DFT results

cubic Cu7Si [Fm-3m, #225], -1% uniaxial strain along [110]; r2SCAN+rVV10; average volume per atom: 11 Å3/atom
Y2Ni2Ga [Immm]; PET-OMat-S (machine-learned potential); average volume per atom: 19 Å3/atom
Cu2CdSiS3Se [Cm]; DFT (PBEsol); average volume per atom: 19 Å3/atom
rhombohedral Zr2B [R3m, #160]; SevenNet-l3i5 (machine-learned potential); average volume per atom: 17 Å3/atom
tetragonal InHf4N4 [I4/m, #87]; optB88-vdW; average volume per atom: 14 Å3/atom
rhombohedral CNH6F [R3m, #160]; PET-OMAD-S+D3(BJ) (machine-learned potential); average volume per atom: 8 Å3/atom
tetragonal LiCd2GaS4 [I-42m, #121], -3% biaxial strain in the (001) plane; PET-OMat-S (machine-learned potential); average volume per atom: 23 Å3/atom
CaCuAs [P63/mmc]; DFT (PBEsol); average volume per atom: 19 Å3/atom